Q: What does WC give for Sc2O (space group P6_3mc)?
A: The density of states within about 0.2 eV of the Fermi level is 0.892 states/eV per atom.

Task: estimate the SCAN+rVV10 result for CaCu2P2 (space group P-3m1).
Answer: density of states within about 0.2 eV of the Fermi level 0.620 states/eV per atom

Q: What does HSEsol give for MoHfTaC3 (space group Imm2)?
A: The density of states within about 0.2 eV of the Fermi level is 0.310 states/eV per atom.

Q: What does SOGGA give for V5RhSi2 (space group P-4m2)?
A: The density of states within about 0.2 eV of the Fermi level is 0.697 states/eV per atom.

Task: estimate the rVV10 result for orthorhombic cupric telluride (remark: doubtful).
Answer: density of states within about 0.2 eV of the Fermi level 0.399 states/eV per atom

Task: estimate the PBEsol result for MoCo2 (space group Cmcm).
Answer: density of states within about 0.2 eV of the Fermi level 1.114 states/eV per atom

Q: What does HSE06+D3(BJ) give for TiNbSe4 (space group P2/m) ((001) biaxial strain, ε = -1%)?
A: The density of states within about 0.2 eV of the Fermi level is 0.355 states/eV per atom, the energy relative to the unstrained cell is 2.177 meV/atom and the mean in-plane stress, positive in tension is -1.716 GPa.

Q: What does r²SCAN+SOC give for W2Ru (space group P4/mmm) (on the lattice of Ta2Ru)?
A: The density of states within about 0.2 eV of the Fermi level is 1.294 states/eV per atom.

Task: estimate the OFR2 result for Co2AlGe2 (space group P-3m1) (same cell size and shape as Co2AlSi2).
Answer: density of states within about 0.2 eV of the Fermi level 0.312 states/eV per atom

Q: What does rev-vdW-DF2 give for CuTlTe2 (space group I-42d) ((001) biaxial strain, ε = -1.5%)?
A: The density of states within about 0.2 eV of the Fermi level is 0.123 states/eV per atom.

Task: estimate the HSE06+D3(BJ) result for zirconium(IV) telluride (ZrTe2) (space group R-3m).
Answer: density of states within about 0.2 eV of the Fermi level 0.202 states/eV per atom and mean Fermi velocity 5.920 10⁵ m/s

Q: What does PBEsol give for Hf2GeN (space group P63/mmc) (on the lattice of Ti2GeN)?
A: The density of states within about 0.2 eV of the Fermi level is 0.285 states/eV per atom.

Task: estimate the r²SCAN+rVV10 result for Ti2PdN (space group R3m).
Answer: density of states within about 0.2 eV of the Fermi level 0.778 states/eV per atom and mean Fermi velocity 2.360 10⁵ m/s

Task: estimate the HSE06 result for D022 TaPd3 (+3% biaxial strain parallel to (001), zero out-of-plane strain).
Answer: density of states within about 0.2 eV of the Fermi level 0.296 states/eV per atom, mean Fermi velocity 6.519 10⁵ m/s, energy relative to the unstrained cell 40.05 meV/atom and mean in-plane stress, positive in tension 13.10 GPa

Task: estimate the HSE06 result for Mg2Y (space group I4/mmm).
Answer: density of states within about 0.2 eV of the Fermi level 0.597 states/eV per atom, mean Fermi velocity 6.129 10⁵ m/s, shear modulus (Hill average) 23.56 GPa, Young's modulus (Hill average) 59.00 GPa, elastic constant C11 64.97 GPa and elastic constant C12 17.45 GPa

Task: estimate the r²SCAN result for CsCl-type FeV ((001) biaxial strain, ε = -2%) (remark: doubtful).
Answer: density of states within about 0.2 eV of the Fermi level 0.907 states/eV per atom, mean Fermi velocity 3.672 10⁵ m/s, spin polarisation near the Fermi level 29.27 %, largest spin moment on one atom 2.306 μB, energy relative to the unstrained cell 7.443 meV/atom and mean in-plane stress, positive in tension -4.639 GPa
When unstrained FeV (Pm-3m) is measured, the ordered moment is 0.91 μB (for Fe, ordered alloy, average Fe moment).